Calculations on La1 O3 Sc1 in I4/mcm with r2SCAN meta-GGA yield an E$_{form}$ of -3.78 eV/atom.

Calculations on Fe1 Ir8 in I4/mmm with r2SCAN meta-GGA yield an E$_{form}$ of -0.03 eV/atom.

Calculations on Al2 Bi1 S6 Y1 in Pmn2$_1$ with r2SCAN meta-GGA yield an E$_{form}$ of -1.27 eV/atom.

Calculations on γ-Ca$_2$SiO$_4$ in Pnma with r2SCAN meta-GGA yield an E$_{form}$ of -3.33 eV/atom. In experiments on it, the formation enthalpy is -554 kcal/mol (Ca-olivine).

Calculations on ilmenite-type TiSnO$_3$ with HSE06+D3 yield an E$_{form}$ of -2.41 eV/atom.

With r2SCAN meta-GGA, we obtain for B4 Mn1 in Pnnm an E$_{form}$ of -0.23 eV/atom.

With r2SCAN meta-GGA, we obtain for Ca1 Ge1 in Pnma an E$_{form}$ of -0.74 eV/atom.

Calculations on MoB2S4 in P3m1 with r2SCAN+rVV10 yield an E$_{form}$ of -0.69 eV/atom.

With r2SCAN meta-GGA, we obtain for Ag3 Mn1 in I4/mmm an E$_{form}$ of 0.04 eV/atom.

Calculations on Al1 Na2 Nb1 O5 in Cc with r2SCAN meta-GGA yield an E$_{form}$ of -2.75 eV/atom.

With r2SCAN+rVV10, we obtain for Cs2 Te3 in Cmc2$_1$ an E$_{form}$ of -0.92 eV/atom.

Calculations on BaGaON in Pbca with r2SCAN meta-GGA yield an E$_{form}$ of -1.50 eV/atom.

With r2SCAN meta-GGA, we obtain for Cd4 Nd1 in Imma an E$_{form}$ of -0.28 eV/atom.

With r2SCAN+U, we obtain for Cu1 Ge1 O3 in Pnma an E$_{form}$ of -1.36 eV/atom.

Calculations on Ge1 Li1 Mg4 Pd4 Sb3 in R3m with r2SCAN+rVV10 yield an E$_{form}$ of -0.62 eV/atom.

With r2SCAN+U, we obtain for Cr12 O19 in R$\bar{3}$ an E$_{form}$ of -2.26 eV/atom.

Calculations on Cs8 Mg3 Te16 Zn9 in P2 with r2SCAN meta-GGA yield an E$_{form}$ of -0.96 eV/atom.

With r2SCAN meta-GGA, we obtain for AlTi6N4 in P63/mmc an E$_{form}$ of -1.54 eV/atom.

Calculations on Li19Cu2Zn3Si8 in P-6m2 with r2SCAN meta-GGA yield an E$_{form}$ of -0.24 eV/atom.

Calculations on O4 Sb1 Y1 in I4$_1$/a with r2SCAN meta-GGA yield an E$_{form}$ of -2.57 eV/atom.

With r2SCAN meta-GGA, we obtain for C1 N2 Na2 in Pa$\bar{3}$ an E$_{form}$ of -0.55 eV/atom.

Calculations on Ca1 O6 Sn2 Sr1 in R$\bar{3}$ with HSE06 hybrid DFT yield an E$_{form}$ of -2.26 eV/atom.

Calculations on Cu2 Ni3 P8 in P$\bar{1}$ with r2SCAN meta-GGA yield an E$_{form}$ of -0.18 eV/atom.

With r2SCAN+rVV10, we obtain for orthorhombic ZnGeN$_2$ an E$_{form}$ of -0.40 eV/atom.

With rev-vdW-DF2, we obtain for Bi1 La2 Na1 S1 Se1 in P3m1 an E$_{form}$ of -1.56 eV/atom.

Calculations on RuSi in F-43m with HSEsol yield an E$_{form}$ of 0.27 eV/atom. In experiments on RuSi (phase not stated), the formation enthalpy is -15.9 kcal/mol (298 K).

Calculations on Bi2 Pb3 Te6 in C2/m with r2SCANh yield an E$_{form}$ of -0.37 eV/atom.

Calculations on La4Os6O19 in I23 with r2SCAN meta-GGA yield an E$_{form}$ of -2.09 eV/atom.

With r2SCAN+rVV10, we obtain for In1 K1 Sb4 in C2 an E$_{form}$ of -0.25 eV/atom.

Calculations on Bi3 S4 in R$\bar{3}$m with r2SCAN+D4 yield an E$_{form}$ of -0.32 eV/atom.

Calculations on Ir1 La1 Sr4 in I4/m with r2SCAN meta-GGA yield an E$_{form}$ of -0.25 eV/atom.

With r2SCAN meta-GGA, we obtain for Au5 Ba1 in P6/mmm an E$_{form}$ of -0.49 eV/atom.